Computed values

When F(O)–Fᵢ in α-quartz SiO₂ (charge -1, spin 1/2, about C1 symmetry, nucleus: O with 2 Si at 1.60 to 1.69 Å, 3.41 Å from the atom with the most spin) is calculated with PBEsol on HSE06 geometries (remark: this charge is never the stable one), the ¹⁷O hyperfine coupling (A_xx + A_yy + A_zz)/3 is -16.6 MHz, the ¹⁷O dipolar hyperfine coupling T (A∥ = a_iso + 2T) is -2.42 MHz, the eQV_zz/h at the ¹⁷O nucleus is -5.38 MHz and the integrated spin magnetization in the atom's Voronoi volume is 0.024 electrons.
We ran DD-PBE0 on HSE06 geometries on Mn on Hf's site in monoclinic HfO2 in P21/c (charge -1, spin 2, about C1 symmetry, nucleus: O with 3 Hf at 2.06 to 2.11 Å, 2.72 Å from the atom with the most spin) and found that its ¹⁷O hyperfine coupling (A_xx + A_yy + A_zz)/3 is -2.19 MHz, its ¹⁷O dipolar hyperfine coupling T (A∥ = a_iso + 2T) is -1.03 MHz, its eQV_zz/h at the ¹⁷O nucleus is 2.02 MHz and its integrated spin magnetization in the atom's Voronoi volume is 0.016 electrons.
We ran r2SCAN on HSE06 geometries on the Cᵢ defect in sapphire (Al₂O₃) (charge +3, spin 1/2, about C1 symmetry, nucleus: O with 1 C at 1.38 Å and 3 Al at 1.98 to 2.17 Å, 1.38 Å from the atom with the most spin) (remark: a lower, rearranged state exists; in a test radical the isotropic part was over 25% off the all-electron value) and found that its ¹⁷O hyperfine coupling (A_xx + A_yy + A_zz)/3 is -27.0 MHz and its ¹⁷O dipolar hyperfine coupling T (A∥ = a_iso + 2T) is -12.4 MHz.